With r2SCAN, we obtain for hafnium replacing plutonium in PuRu2Si2 (I4/mmm) (site fraction 1/5) an energy of substitution of 0.55 eV.
Calculations on the (100) surface plane of Ag4Cu (Cmcm) (film thickness 4.0 Å) with MACE-MPA-0 (machine-learned potential) yield a surface energy γ of 0.84 J/m².
Calculations on a neutral rhodium antisite on the silicon site in NbRh5Si (P4/mmm) (cell size N_atoms = 28) with r2SCAN yield a mean outward relaxation of the nearest neighbours around the defect of 0.067 Å and a maximum host-atom displacement of 0.067 Å.
With HSE06, we obtain for a (110) film of Hf2MnRh (roughly 9 angstroms thick) a magnetization M of 0.39 μB per atom.
With r2SCAN, we obtain for NbTa3W5 (Imm2) a volume of 16.7 Å^3/atom.
With PBEsol, we obtain for cadmium replacing gallium (site 4 of 4) in Ga7N2P5 (I-4m2) (doped with 14.3% cadmium) (remark: doubtful) a net magnetic moment of the simulation cell (spin only) of 0.213 Bohr magnetons and a largest on-site spin moment of 0.080 Bohr magnetons.
Calculations on the (110) surface of Nb5V (C2/m) (6.1 Å film) with PBEsol yield a N(E) within ~0.2 eV of EF of 1.358 states/eV per atom.
With HSE06, we obtain for a neutral tin antisite on the iridium site (5-fold site) in CaIr2Sn2 (P4/nmm) (cell size N_atoms = 30) a N(E) within ~0.4 eV of EF of 0.312 states/eV per atom.
With MS-PBEl, we obtain for AgAuCaY (F-43m) a N(E) within ~0.4 eV of EF of 0.640 states/eV per atom.
With mBEEF, we obtain for aluminum replacing arsenic (site 2 of 2) in As3Sc8Se4 (C2/m) (site fraction 1/6) (remark: doubtful: it includes the strain energy of another functional's geometry) an energy of substitution of 2.92 eV.
Calculations on a neutral Zn vacancy (site 1 of 3) in HgZnSTe (P3m1) (36-atom cell, from the pure elements) with PBEsol yield a defect formation enthalpy ΔHf of 2.25 eV.
With WC, we obtain for the (110) surface plane of AsNiSb (Pmn21) (film thickness 8.9 Å) a N(E) within ~0.2 eV of EF of 0.247 states/eV per atom.
Calculations on magnesium replacing indium (site 2 of 2) in In3Te4 (R-3m) (site fraction 1/12) with r²SCAN+D3(BJ) yield an energy of substitution of -0.83 eV.
Calculations on the (11-20) surface plane of BaCaGe2Zn2 (P-3m1) (film thickness 8.7 Å) with PBEsol yield a mean nearest-neighbour distance of 2.692 Å, a film thickness (nucleus to nucleus) of 6.801 Å and a shortest interatomic distance d_min of 2.425 Å.
With LDA, we obtain for nickel replacing cobalt in AlBe4Co (F-43m) (site fraction 1/8) (remark: doubtful) a net magnetic moment of the simulation cell (spin only) of 0.001 Bohr magnetons and a largest on-site spin moment of 0.000 Bohr magnetons.
With WC, we obtain for iodine replacing bromine in Br2Cl4Cs2Sn (I4/mmm) (site fraction 1/8) a computed energy of the lowest unoccupied state relative to the highest occupied state of 1.419 eV.
Calculations on iron replacing tungsten in tetragonal tungstia (P4/nmm) (doped with 12.5% iron) with r2SCAN yield a net magnetic moment of the simulation cell (spin only) of 4.001 Bohr magnetons and a largest on-site spin moment of 1.942 Bohr magnetons.
Calculations on the (110) surface plane of AuBa2P (Fm-3m) (film thickness 13.8 Å) with PBEsol yield a conduction band minimum below the vacuum level of 2.49 eV.
Calculations on platinum replacing silicon in hexagonal pentaniobium trisilicide (doped with 8.33% platinum) with r²SCAN+SOC yield a N(E) within ~0.4 eV of EF of 0.636 states/eV per atom.
With SG4, we obtain for In3Pt2Sr (Cmcm) (remark: doubtful: it includes the strain energy of another functional's geometry) a heat of formation of -0.55 eV atom⁻¹.
Calculations on molybdenum replacing chromium (site 2 of 4) in Cr8GaTa3 (P3m1) (site fraction 1/24) with HSE06 (remark: doubtful: it includes the strain energy of another functional's geometry) yield an energy of substitution of -0.64 eV.
With r²SCAN+D3(BJ)-ATM, we obtain for copper silver sulfide (AgCuS) (Pnma) a heat of formation of -0.20 eV atom⁻¹.
With rVV10, we obtain for a neutral vacancy on the nickel sublattice (11-fold site) in Ni5Ta2 (C2/c) (28-site supercell, μ_Ni at the Ni-rich limit) (remark: doubtful: it includes the strain energy of another functional's geometry) a defect formation enthalpy ΔHf of 1.35 eV.
With BEEF-vdW, we obtain for platinum replacing titanium in InNTi2 MAX phase (site fraction 1/16) (remark: doubtful: it includes the strain energy of another functional's geometry) an energy of substitution of 2.29 eV.